MoF₄* → MoF₃* + F* on Mo(321); harmonic transition-state theory on rev-vdW-DF2 (remark: this method missed its lab check on barriers); log10 of the forward rate coefficient in s⁻¹ at 200 °C: 11.6; log10 of the forward rate coefficient in s⁻¹ at 300 °C: 11.9; log10 of the forward rate coefficient in s⁻¹ at 400 °C: 12.1; log10 of the reverse rate coefficient in s⁻¹ per surface site at 300 °C, for unit coverages of the reacting species: 5.5